ordered Ge0.5Si0.5O2 (space group P3_121, no. 152), silicon self-interstitial (Si(i))
functional: the study of a defect (r2SCAN, against HSE06's band edges)
formation energy of the defect with the Fermi level at mid-gap, under growth conditions that favour it: 4.07 eV
interstitial formation energy at mid-gap (elemental reference): 0.46 eV